{"compound": "α-alumina", "space_group": "R-3c", "system": "Ru-on-Al substitution (Ru_Al), net spin 3 μB at charge +2 and 2 μB at charge +1", "method": "DFT (r2SCAN)", "remark": "such values missed their lab check", "relaxation energy (charge +2, from the geometry of charge +1) [eV]": 0.90, "Huang Rhys factor (charge +2, from the geometry of charge +1)": 10, "effective phonon energy (charge +2, along the +2/+1 configuration coordinate) [meV]": 75, "relaxation energy (charge +1, from the geometry of charge +2) [eV]": 0.94, "Huang Rhys factor (charge +1, from the geometry of charge +2)": 11, "effective phonon energy (charge +1, along the +2/+1 configuration coordinate) [meV]": 77}
{"compound": "α-quartz silica", "system": "Si interstitial (Si_i), net spin 0 μB at charge +4 and 1 μB at charge +3, in a metastable form at charge +3", "method": "DD-r2SCAN", "remark": "one charge is never the lowest (negative U); an unsure charge correction; from an extrapolated curve; such values missed their lab check", "relaxation energy (charge +3, from the geometry of charge +4) [eV]": 3.81}
{"compound": "germanium-I", "system": "Re at a substitutional site (Re_Ge), net spin 1 μB at charge 0 and 0 μB at charge -1", "method": "hybrid DFT (HSE06)", "remark": "such values missed their lab check", "relaxation energy (charge 0, from the geometry of charge -1) [eV]": 0.05, "Huang Rhys factor (charge 0, from the geometry of charge -1)": 2.4, "effective phonon energy (charge 0, along the 0/-1 configuration coordinate) [meV]": 20, "relaxation energy (charge -1, from the geometry of charge 0) [eV]": 0.05, "Huang Rhys factor (charge -1, from the geometry of charge 0)": 2.4, "effective phonon energy (charge -1, along the 0/-1 configuration coordinate) [meV]": 21}
{"compound": "monoclinic gallium oxide", "system": "C at an interstitial site (C_i), net spin 0 μB at charge 0 and 1 μB at charge -1, in a metastable form at charge 0", "method": "DD-r2SCAN", "remark": "a lower electronic state was found; from an extrapolated curve; such values missed their lab check", "relaxation energy (charge -1, from the geometry of charge 0) [eV]": 5.01}
{"compound": "4H-silicon carbide", "system": "Tc-on-Si substitution (Tc_Si), on the hexagonal site of Si, net spin 1 μB at charge 0 and 0 μB at charge -1", "method": "hybrid DFT (HSE06)", "remark": "such values missed their lab check", "relaxation energy (charge 0, from the geometry of charge -1) [eV]": 0.24, "Huang Rhys factor (charge 0, from the geometry of charge -1)": 3.4, "effective phonon energy (charge 0, along the 0/-1 configuration coordinate) [meV]": 57, "relaxation energy (charge -1, from the geometry of charge 0) [eV]": 0.23, "Huang Rhys factor (charge -1, from the geometry of charge 0)": 3.3, "effective phonon energy (charge -1, along the 0/-1 configuration coordinate) [meV]": 56}
{"compound": "beta-silicon nitride", "system": "Bi-on-Si substitution (Bi_Si), net spin 1 μB at charge 0 and 0 μB at charge -1, in a metastable form at charge -1", "method": "DFT (r2SCAN)", "remark": "one charge is never the lowest (negative U); such values missed their lab check", "relaxation energy (charge 0, from the geometry of charge -1) [eV]": 0.68, "relaxation energy (charge -1, from the geometry of charge 0) [eV]": 1.87}
{"compound": "monoclinic hafnium oxide", "space_group": "P21/c", "system": "W-on-Hf substitution (W_Hf), net spin 2 μB at charge 0 and 3 μB at charge -1", "method": "DFT (r2SCAN)", "remark": "from an extrapolated curve; such values missed their lab check", "relaxation energy (charge -1, from the geometry of charge 0) [eV]": 1.20, "Huang Rhys factor (charge -1, from the geometry of charge 0)": 42}
{"compound": "ordered Ge0.25Si0.75", "space_group": "P-4m2", "system": "Ir-on-Si substitution (Ir_Si), an ordered alloy, on the 1c site with 4 Si neighbours at a mean 2.36 Å", "method": "r2SCAN with HSE06 band edges", "remark": "unreliable, as a larger cell changes the relaxation energy greatly; this method missed its lab check on levels", "relaxation energy (hole capture at charge 0) [eV]": 0.20, "mean phonon energy (hole capture at charge 0) [meV]": 31}
{"compound": "bixbyite In2O3", "space_group": "Ia-3", "system": "P on O's site, net spin 1 μB at charge +4 and 0 μB at charge +3", "method": "HISS", "remark": "it has rearranged away from the named sites; one charge is never the lowest (negative U); such values missed their lab check", "relaxation energy (charge +4, from the geometry of charge +3) [eV]": 1.28, "relaxation energy (charge +3, from the geometry of charge +4) [eV]": 1.00}
{"compound": "hexagonal gallium nitride", "system": "Mo at an interstitial site (Mo_i), net spin 3 μB at charge +3 and 2 μB at charge +2", "method": "DD-r2SCAN", "remark": "such values missed their lab check", "relaxation energy (charge +3, from the geometry of charge +2) [eV]": 0.76, "Huang Rhys factor (charge +3, from the geometry of charge +2)": 21, "effective phonon energy (charge +3, along the +3/+2 configuration coordinate) [meV]": 32, "relaxation energy (charge +2, from the geometry of charge +3) [eV]": 0.73, "Huang Rhys factor (charge +2, from the geometry of charge +3)": 20, "effective phonon energy (charge +2, along the +3/+2 configuration coordinate) [meV]": 32}
{"compound": "periclase (magnesium oxide)", "system": "P-on-O substitution (P_O), net spin 0 μB at charge +5 and 1 μB at charge +4", "method": "hybrid DFT (HSE06)", "remark": "it has rearranged away from the named sites; one charge is never the lowest (negative U); an unsure charge correction; such values missed their lab check", "relaxation energy (charge +5, from the geometry of charge +4) [eV]": 3.22, "relaxation energy (charge +4, from the geometry of charge +5) [eV]": 2.09}
{"compound": "zinc-blende Si0.5Ge0.5", "space_group": "F-43m", "system": "complex formed by F at an interstitial site and a vacant Si site (F_i–Va_Si), an ordered alloy, net spin 1 μB at charge 0 and 2 μB at charge -1", "method": "DFT (r2SCAN)", "remark": "the same atoms are lower as another defect; the spin is unsure; such values missed their lab check", "relaxation energy (charge 0, from the geometry of charge -1) [eV]": 0.08, "Huang Rhys factor (charge 0, from the geometry of charge -1)": 6.0, "effective phonon energy (charge 0, along the 0/-1 configuration coordinate) [meV]": 13, "relaxation energy (charge -1, from the geometry of charge 0) [eV]": 0.10, "Huang Rhys factor (charge -1, from the geometry of charge 0)": 7.2, "effective phonon energy (charge -1, along the 0/-1 configuration coordinate) [meV]": 14}
{"compound": "Si2N2O", "space_group": "Cmc21", "system": "vacancy of Si, net spin 1 μB at charge -1 and 0 μB at charge -2, in a metastable form at charge -2", "method": "HISS", "remark": "one charge is never the lowest (negative U); such values missed their lab check", "relaxation energy (charge -1, from the geometry of charge -2) [eV]": 1.19, "Huang Rhys factor (charge -1, from the geometry of charge -2)": 16, "effective phonon energy (charge -1, along the -1/-2 configuration coordinate) [meV]": 68, "relaxation energy (charge -2, from the geometry of charge -1) [eV]": 1.24, "Huang Rhys factor (charge -2, from the geometry of charge -1)": 15, "effective phonon energy (charge -2, along the -1/-2 configuration coordinate) [meV]": 74}
{"compound": "wurtzite aluminum nitride", "space_group": "P63mc", "system": "Ge-on-N substitution (Ge_N), net spin 2 μB at charge +1 and 1 μB at charge 0", "method": "hybrid DFT (HSE06)", "remark": "such values missed their lab check", "relaxation energy (charge +1, from the geometry of charge 0) [eV]": 0.74, "Huang Rhys factor (charge +1, from the geometry of charge 0)": 15, "effective phonon energy (charge +1, along the +1/0 configuration coordinate) [meV]": 40, "relaxation energy (charge 0, from the geometry of charge +1) [eV]": 0.82, "Huang Rhys factor (charge 0, from the geometry of charge +1)": 16, "effective phonon energy (charge 0, along the +1/0 configuration coordinate) [meV]": 45}
{"compound": "diamond cubic silicon", "space_group": "Fd-3m", "system": "complex formed by In at a substitutional site and B at a substitutional site (In_Si–B_Si), net spin 1 μB at charge -1 and 0 μB at charge -2", "method": "DFT (r2SCAN)", "remark": "the pair isn't bound at some charges; such values missed their lab check", "relaxation energy (charge -1, from the geometry of charge -2) [eV]": 0.07, "Huang Rhys factor (charge -1, from the geometry of charge -2)": 3.1, "effective phonon energy (charge -1, along the -1/-2 configuration coordinate) [meV]": 24, "relaxation energy (charge -2, from the geometry of charge -1) [eV]": 0.13, "Huang Rhys factor (charge -2, from the geometry of charge -1)": 4.5, "effective phonon energy (charge -2, along the -1/-2 configuration coordinate) [meV]": 29}
{"compound": "m-zirconia", "system": "Ge-on-Zr substitution (Ge_Zr), net spin 1 μB at charge -1 and 0 μB at charge -2", "method": "HISS", "remark": "one charge is never the lowest (negative U); such values missed their lab check", "relaxation energy (charge -1, from the geometry of charge -2) [eV]": 1.29, "Huang Rhys factor (charge -1, from the geometry of charge -2)": 23, "effective phonon energy (charge -1, along the -1/-2 configuration coordinate) [meV]": 52, "relaxation energy (charge -2, from the geometry of charge -1) [eV]": 1.24, "Huang Rhys factor (charge -2, from the geometry of charge -1)": 24, "effective phonon energy (charge -2, along the -1/-2 configuration coordinate) [meV]": 47}
{"compound": "zinc-blende aluminum arsenide", "system": "Co-on-Al substitution (Co_Al), net spin 2 μB at charge 0 and 3 μB at charge -1", "method": "DD-r2SCAN", "remark": "such values missed their lab check", "relaxation energy (charge 0, from the geometry of charge -1) [eV]": 0.10, "Huang Rhys factor (charge 0, from the geometry of charge -1)": 4.3, "effective phonon energy (charge 0, along the 0/-1 configuration coordinate) [meV]": 20, "relaxation energy (charge -1, from the geometry of charge 0) [eV]": 0.14, "Huang Rhys factor (charge -1, from the geometry of charge 0)": 5.7, "effective phonon energy (charge -1, along the 0/-1 configuration coordinate) [meV]": 22}
{"compound": "C", "space_group": "Fd-3m", "system": "Os on C's site, net spin 1 μB at charge +1 and 0 μB at charge 0", "method": "DD-r2SCAN", "remark": "such values missed their lab check", "relaxation energy (charge +1, from the geometry of charge 0) [eV]": 0.05, "Huang Rhys factor (charge +1, from the geometry of charge 0)": 0.48, "effective phonon energy (charge +1, along the +1/0 configuration coordinate) [meV]": 96, "relaxation energy (charge 0, from the geometry of charge +1) [eV]": 0.05, "Huang Rhys factor (charge 0, from the geometry of charge +1)": 0.50, "effective phonon energy (charge 0, along the +1/0 configuration coordinate) [meV]": 101}
{"compound": "zinc-blende GaAs", "space_group": "F-43m", "system": "P on Ga's site, net spin 0 μB at charge +2 and 1 μB at charge +1", "method": "HISS", "remark": "such values missed their lab check", "relaxation energy (charge +2, from the geometry of charge +1) [eV]": 0.22, "Huang Rhys factor (charge +2, from the geometry of charge +1)": 11, "effective phonon energy (charge +2, along the +2/+1 configuration coordinate) [meV]": 19, "relaxation energy (charge +1, from the geometry of charge +2) [eV]": 0.21, "Huang Rhys factor (charge +1, from the geometry of charge +2)": 11, "effective phonon energy (charge +1, along the +2/+1 configuration coordinate) [meV]": 18}
{"compound": "IGZO", "space_group": "P2/m", "system": "Ir-on-Ga substitution (Ir_Ga), with its cations ordered, net spin 1 μB at charge +1 and 2 μB at charge 0", "method": "HISS", "remark": "such values missed their lab check", "relaxation energy (charge +1, from the geometry of charge 0) [eV]": 1.29, "Huang Rhys factor (charge +1, from the geometry of charge 0)": 27, "effective phonon energy (charge +1, along the +1/0 configuration coordinate) [meV]": 45, "relaxation energy (charge 0, from the geometry of charge +1) [eV]": 1.31, "Huang Rhys factor (charge 0, from the geometry of charge +1)": 31, "effective phonon energy (charge 0, along the +1/0 configuration coordinate) [meV]": 39}
{"compound": "HfZrO4", "space_group": "Pc", "system": "Co on Hf's site, net spin 5 μB at charge 0 and 4 μB at charge -1", "method": "hybrid DFT (HSE06)", "remark": "the same atoms are lower as another defect; such values missed their lab check", "relaxation energy (charge 0, from the geometry of charge -1) [eV]": 1.01, "Huang Rhys factor (charge 0, from the geometry of charge -1)": 29, "effective phonon energy (charge 0, along the 0/-1 configuration coordinate) [meV]": 28, "relaxation energy (charge -1, from the geometry of charge 0) [eV]": 1.20, "Huang Rhys factor (charge -1, from the geometry of charge 0)": 33, "effective phonon energy (charge -1, along the 0/-1 configuration coordinate) [meV]": 31}
{"compound": "zinc-blende indium phosphide", "space_group": "F-43m", "system": "vacant P site (Va_P), net spin 1 μB at charge +2 and 0 μB at charge +1", "method": "DFT (r2SCAN)", "remark": "one charge is never the lowest (negative U); one charge would lose its carrier to a band; such values missed their lab check", "relaxation energy (charge +1, from the geometry of charge +2) [eV]": 0.61}
{"compound": "hexagonal La2O3", "space_group": "P-3m1", "system": "Mn on La's site, net spin 3 μB at charge +1 and 4 μB at charge 0, in a metastable form at charge +1", "method": "DD-r2SCAN", "remark": "one charge is never the lowest (negative U); may be a broken-symmetry spin state; such values missed their lab check", "relaxation energy (charge +1, from the geometry of charge 0) [eV]": 1.03, "Huang Rhys factor (charge +1, from the geometry of charge 0)": 38, "effective phonon energy (charge +1, along the +1/0 configuration coordinate) [meV]": 22, "relaxation energy (charge 0, from the geometry of charge +1) [eV]": 1.17, "Huang Rhys factor (charge 0, from the geometry of charge +1)": 40, "effective phonon energy (charge 0, along the +1/0 configuration coordinate) [meV]": 24}